Simulation summary

crystal, symmetry, case, theory, remark, result
Rh, Fm-3m, -, DFT (PBEsol), not checked against measurements, "rhodium vacancy-interstitial pair formation energy, defects far apart 8.63 eV"
clean Cu(111), -, "reaction RuO4 → RuO3* + O* at a full inhibitor layer of (dimethylamino)dimethyl(octyl)silane (bound by SiMe2(nOct)(NMe2) → SiC12H28N* + ½ H2; 1.3 per nm²), less one molecule per cell,, surface cell area 1.48 nm²", r2SCAN+rVV10, not checked against measurements, "ΔETS (vs. separated reactants) -3.16 eV; activation energy Ea referenced to the adsorbed state 0.76 eV; change in transition-state energy due to the inhibitor (inhibited − uninhibited, most favorable site on each) -0.35 eV; reaction energy from the separated reactants to the adsorbed products -3.43 eV"
bare monoclinic HfO2(-111), -, "reaction Hf* + 2 Al(C2H5)3(g) → [2 Al in Hf's place, with 2 C2H5 adsorbed]* + Hf(C2H5)4(g) at a top Hf atom (originally bonded to 6 O), 1.31 nm² cell", RPBE//r2SCAN+rVV10, not checked against measurements; a state may be metastable, reaction energy for the conversion step 0.85 eV
clean Ru(0001), -, "reaction AlMe3 → AlCH3* + CH3* + CH3* (in which further bonds part too; AlMe3 = trimethylaluminium), lateral cell area 1.01 nm², under 10 Pa of gas", transition-state theory on optB88-vdW//r2SCAN+rVV10, r2SCAN+rVV10 missed its lab check on sticking probabilities; an upper limit; no saddle was found, "base-10 logarithm of the reactive sticking coefficient, 250 °C 0.0"
gaseous Mo(C2H4)(CO)4, -, name: tetracarbonyl(ethylene)molybdenum, binary-encounter-Bethe (BEB) theory on Hartree-Fock orbitals with an ωB97M-V threshold, not checked against measurements; Hartree-Fock's electronic state may differ from DFT's, σ_max (total electron-impact ionization) 20.5 Å²; electron energy at the peak of the ionisation cross section 85 eV
layered hexagonal (held flat) Ga0.75Sc0.25N with La on 8.33% of the cation sites, -, "stress-free, one quasi-random Ga32Sc12La4N48 cell", r2SCAN meta-GGA, not checked against measurements, relative energy (wurtzite phase = 0) 263.7 meV per formula unit
bare Mo(110), -, "tetrakis(dimethylamido)hafnium adsorbed on a full inhibitor layer of ethanol (bound by EtOH → C2H5O* + ½ H2; 5.9 per nm²), 1.54 nm² cell, gas at 10 Pa", transition-state theory on rev-vdW-DF2//r2SCAN+rVV10, not checked against measurements; with estimated vibrations, "log10 of the equilibrium fractional coverage by the intact molecule at 250 °C, ignoring reactions -10.8"
wurtzite Al0.75Sc0.25N with Si on 12.5% of the cation sites and compensating vacancies on 4.17% of the cation sites, -, "stress-free, one quasi-random Al28Sc12Si6N48 cell, single domain", DFT (PBEsol), not checked against measurements, elastic stiffness constant C11 292 GPa; elastic stiffness constant C12 138 GPa; elastic stiffness constant C13 113 GPa; elastic stiffness constant C33 224 GPa; elastic stiffness constant C44 97 GPa
clean W(110), -, "N atom (bonded to 3 W of the surface) of reacted NF3 (split into N (on W) and 3 × F (on W)), adsorbed at a surface density of 0.88 × 10¹⁴ per cm²", r2SCAN+rVV10, other products may be lower, length of the shortest bond from nitrogen to surface tungsten 1.96 Å; distance from N to the farthest surface W atom bonded to it 2.03 Å; vertical position with respect to the top non-H surface atom prior to adsorption 1.2 Å
wurtzite AlN with 4.17% Sr and 4.17% Sn on the cation sublattice, -, "relaxed lattice parameters and positions (zero stress), one Al44Sr2Sn2N48 SQS, no configurational averaging", r2SCAN meta-GGA, -, longitudinal wave velocity along the c axis at constant electric displacement 10.11 km s⁻¹
"pair of bare Cu(111) and, as its reference, amorphous HfO2 with 6.7 OH/nm²", -, "initial uptake of MoO2Cl2 after the inhibitor butylphosphonic acid (100 Pa; a full layer wherever it stays), precursor gas at 10 Pa", transition-state theory on optB88-vdW//r2SCAN+rVV10 (no better than guessing on published processes), "r2SCAN+rVV10 missed its lab check on sticking probabilities; first steps on ideal surfaces, not a film's selectivity; one patch of a glass that a learned potential made; this approach missed its lab check on selectivity; uptake on Cu(111) is rough; uptake on HfO2 is rough", orders of magnitude by which uptake on Cu(111) is faster than on HfO2 at 250 °C -11.1
"NO adsorbate on the (110) face of fluorinated rutile TiO2, 5.2 terminal F/nm² and 5.2 bridging F/nm²", -, "molecular adsorbate, areal density 0.87 nm⁻²", RPBE-D3//r2SCAN+rVV10, "not checked against measurements; the gap nearly closes, so it's sensitive to the cell and method; depends on the slab's thickness; the surface is metastable, as it has a lower form", adsorbate binding energy Eb (more negative = stronger binding) -0.45 eV
gaseous VCl3I, -, name: trichloroiodovanadium, binary-encounter-Bethe (BEB) theory on Hartree-Fock orbitals with an ωB97M-V threshold, not checked against measurements; its ionization threshold is unsure; Hartree-Fock's electronic state may differ from DFT's, "kiz (Maxwellian, Te = 2 eV) 4.3e-16 m³/s; kiz (Maxwellian, Te = 3 eV) 3.6e-15 m³/s; kiz (Maxwellian, Te = 5 eV) 2.3e-14 m³/s; kiz (Maxwellian, Te = 10 eV) 1.2e-13 m³/s"
Si-terminated ZrSi2(021) surface with an adsorbed layer of atomic zirconium (lattice constants c < a < b), -, supercell area of 0.92 nm², r2SCAN+rVV10//rev-vdW-DF2, "not checked against measurements; the surface itself rearranges; at best metastable in rev-vdW-DF2; may be too high, as it was run without spin; may be far too high, as forms that rebuild the surface were set aside", "average formation energy per adsorbate with respect to solid Zr, 13.1 adsorbates/nm² -0.02 eV"
Pca2_1 HfO2 (001) slab in vacuum (6 cation layers), -, "P along [001], 1×2 supercell, 2 each of OH⁻ on the (+) polar surface and H⁺ on the (−) polar surface, Hf-site doping with 1 Be plus 1 O vacancy per 52 Å² supercell, Be in cation layer 1 counted from the (+) surface", PBEsol on r2SCAN+rVV10 geometries, not checked against measurements; includes a lasting rearrangement of the host, solution energy (taking up wurtzite BeO and giving off monoclinic HfO2) 0.835 eV per Be
polar orthorhombic (Pca21) HfO2 with Nd on 6.25% of the cation sites and compensating vacancies on 1.56% of the O sites, -, "stress-free, one quasi-random Hf30Nd2O63 cell", HSE06 hybrid DFT, -, "mean static relative permittivity at constant strain 21.6; low-frequency dielectric constant along [100], the long axis, at constant strain 19.0; static dielectric constant along b at fixed strain 22.7; clamped static relative permittivity along the polar axis c 22.9"
gaseous TiEtCl2, -, name: dichloro(ethyl)titanium, binary-encounter-Bethe (BEB) theory on Hartree-Fock orbitals with an ωB97M-V threshold, not checked against measurements; Hartree-Fock's electronic state may differ from DFT's, total electron-impact ionization cross section Q_ion(50 eV) 14.0 Å²; total electron-impact ionization cross section Q_ion(70 eV) 14.8 Å²; total electron-impact ionization cross section Q_ion(100 eV) 14.4 Å²; total electron-impact ionization cross section Q_ion(200 eV) 11.4 Å²; total electron-impact ionization cross section Q_ion(500 eV) 6.66 Å²; total electron-impact ionization cross section Q_ion(1000 eV) 4.03 Å²
Al2O3/As-terminated GaAs(001), -, As atom (bonded to 1 H at 1.55 Å and 2 Ga at 2.47 to 2.52 Å; 0.7 Å into the GaAs from the interface) in a stack, r2SCAN ΔSCF on HSE06 geometries, atoms' shifts narrowly missed their lab check; one small model of the interface, As 3d binding energy shift relative to the average inside the GaAs layer 0.25 eV
low-density amorphous structure of InGaZnO4 at 5.53 grams per cubic centimetre, -, "O atom (of a hydroxyl; neighbours In at 2.15 Å (which has 6 O), In at 2.19 Å (6 O), In at 2.48 Å (6 O); H at 0.964 Å; 0.96 Å from the defect) at interstitial H (charge +1; as a hydroxyl; nearest metals In at 2.6 Å, Zn at 2.7 Å, In at 2.8 Å, Ga at 3.0 Å and In at 3.1 Å)", r2SCAN ΔSCF, "a learned potential made the glass; without the cell's charged background, about 0.2 eV higher per unit of positive charge", O 1s XPS binding energy shift vs. the mean over O atoms in the defect-free film 1.41 eV
reaction in water of the H2PO4⁻ anion with the silicon nitride model compound Si(NH2)2(OH)-NHSiH3 to break the Si–N bond, -, "3 additional explicit water molecules, 1 M etchant, associative mechanism", ωB97M-V/SMD//B3LYP-D4, this method missed its lab check; the change with temperature is unreliable; ωB97M-V's Si-N barriers are far below those from measured etch rates, Gibbs energy of activation at 80 °C taken as the largest increase from the reactants or any preceding minimum 51.0 kJ/mol; common logarithm of the transition-state theory (TST) rate per bond per second in 1 molar etchant at 80 °C 5.3; Gibbs energy of activation at 160 °C taken as the largest increase from the reactants or any preceding minimum 67.1 kJ/mol; common logarithm of the transition-state theory (TST) rate per bond per second in 1 molar etchant at 160 °C 4.9
dissociation of an isolated RuCl(CO)4 molecule into Ru(CO)4 and Cl⁻ upon capture of a free electron, -, -, PBE0-D3(BJ)//ωB97X-D3(BJ), not checked against measurements, thermodynamic threshold (T = 0 K) -0.68 eV
reaction SiClCH3* → CH3* + SiCl* on Si-terminated MnP-type RhSi(011) (axes b < a < c), -, -, rev-vdW-DF2, not checked against measurements, ΔE_rxn (species adsorbed separately) 0.12 eV
reaction Ti(NH3)(Cp)* → Ti(NH3)* + (Cp)* on N/Ti-terminated TiN(100), -, -, harmonic transition-state theory on RPBE//rev-vdW-DF2, -, "200 °C forward rate constant, log10(k/s⁻¹) -5.8; 300 °C forward rate constant, log10(k/s⁻¹) -2.4; 400 °C forward rate constant, log10(k/s⁻¹) 0.0; log10(k_rev/s⁻¹) at 300 °C, per site at unit coverages 11.4"
rutile SnO2, P42/mnm, "Cl migration by the vacancy mechanism, path: the lowest for long-range travel, on O's site, paired with a vacancy of O, charge +3", DFT (PBEsol), a rival form or path lies close; not checked against measurements, "activation volume for migration (positive when the barrier increases with pressure) 0.5 Å3; ∂Em/∂ε_biax in the (001) plane, tensile strain positive 33 meV/%; lowest (signed) strain coefficient of the migration energy among orientations, under uniaxial tension along [100] -6 meV/%; largest (most positive) strain coefficient of the migration energy among orientations, under uniaxial tension along [100] 19 meV/%"
hafnium zirconium oxide HfZrO4, Pc, "manganese incorporated on the hafnium sublattice, net magnetization 2 μB (q = +1), 3 μB (q = 0)", HISS, the spin is unsure; may be a broken-symmetry spin state; the host also self-traps holes; such values missed their lab check, "vertical emission energy for radiative hole capture at charge state 0 0.13 eV; vertical valence-band-to-defect transition energy, initial charge +1 2.72 eV"
attack of H3PO4(aq) that breaks the Si–N bond of Si(OH)F2-NHSiH3 (a cluster representing silicon nitride), -, "3 additional explicit water molecules, 1 M etchant, associative mechanism", ωB97M-V/C-PCM//B3LYP-D4, "this method missed its lab check; no saddle was found, so a constrained structure stands in for it", ΔG(separated reactants → Si-N cleavage TS3) at 25 °C 30.8 kJ/mol
cubic diamond (C), -, iron interstitial, DD-RSH-CAM, -, "nearest-neighbour Fe–C distance, charge state +2 1.73 Å; nearest-neighbour Fe–C distance, charge state +1 1.70 Å; nearest-neighbour Fe–C distance, charge state 0 1.71 Å; nearest-neighbour Fe–C distance, charge state -1 1.69 Å; nearest-neighbour Fe–C distance, charge state -2 1.66 Å"
one CO molecule on unsupported monolayer h-BN containing a four-vacancy cluster (one N site and its three first neighbors) with substitutional O at its 6 edge sites, -, -, HSE06-D3(BJ) on r2SCAN+rVV10 geometries, r2SCAN+rVV10 missed its lab check on the few such cases measured, physisorption energy (negative if bound) -0.156 eV
"AlMe2Cl adsorbed on GaAs(110), with one OH on each top Ga and one H on each top As", -, "molecular adsorbate, areal density 0.74 nm⁻²", RPBE-D3//r2SCAN+rVV10, "not checked against measurements; the surface is metastable, as it has a lower form; at best metastable, as a reacted form is lower in r2SCAN+rVV10", E(adsorbate/surface) − E(surface) − ½E([AlMe2Cl]2) -1.09 eV
an isolated pair of neutral Ti and La atoms, -, "lowest electronic state found, classical scattering by the repulsive part of the potential, Ti striking La at rest, by laboratory energy", scalar-relativistic r2SCAN, not checked against measurements, nuclear stopping power per unit atomic number density at 134 eV 229 eV Å²; nuclear stopping power per unit atomic number density at 403 eV 428 eV Å²; nuclear stopping power per unit atomic number density at 1345 eV 750 eV Å²; nuclear stopping power per unit atomic number density at 4034 eV 1170 eV Å²
"amorphous Si3N4 film surface with NH2 and NH site densities of 4.3 and 4.3 nm⁻², respectively", -, "reaction C5HF6O2* + H2 → Hhfac + H* at a full inhibitor layer of hexafluoroacetylacetone (enol) (bound by Hhfac + NH2* → C5HO2F6* + NH3; 1.7 per nm²), surface cell area 1.16 nm²", optB88-vdW//r2SCAN+rVV10, r2SCAN+rVV10 missed its lab check on layers' densities and losses; its edge-sharing tetrahedra may be unusually reactive; one patch of a glass that a learned potential made; the slab has a lower form, activation energy Ea referenced to the adsorbed state 2.02 eV; ΔETS (vs. separated reactants) 1.93 eV; reaction energy from the separated reactants to the adsorbed products 0.53 eV; reaction energy from the separated reactants to the separated products 1.41 eV; product desorption energy 0.88 eV
"dimerized Si(100) (2×1) with a monolayer of H, one on each dimer atom", -, "adsorbed product of the step Si-H* + SiMe3(NMe2) → Si-SiMe3* + HNMe2, adsorbed at a surface density of 0.85 × 10¹⁴ per cm²", r2SCAN on r2SCAN+rVV10 geometries, the product may have lower forms, vacuum-level shift upon adsorption (vs. the adsorbate-free surface) -0.31 eV